Calculated properties

With r²SCAN, we obtain for La4MgIn12 (space group Im-3m, #229) a nearest neighbours (Mg–In) of 2.92 Å, a nearest neighbours (In–In) of 3.10 Å and a nearest neighbours (La–In) of 3.43 Å.
With r²SCAN, we obtain for Sc2Hf2Zr (space group R-3m, #166) a colour CIELAB (L*) of 77, a colour CIELAB (a*) of 1, a colour CIELAB (b*) of 6 and a colour CIELAB (C*) of 6.
Calculations on Sr2CaNpO6 (space group P21/c, #14) with r²SCAN yield an electron density of states mass of 6.0 m_e, an effective density of conduction states at 300 K of 3.7e+20 per cm³, a distance to the next conduction band of its spin of 0.00 eV, a distance to the conduction bottom of the other spin of 0.09 eV, a hole density of states mass of 33 m_e and an effective density of valence states at 300 K of 4.8e+21 per cm³.
Calculations on Hf2GaAl (space group P21/m) with r²SCAN yield a volume of 18 Å³ per atom.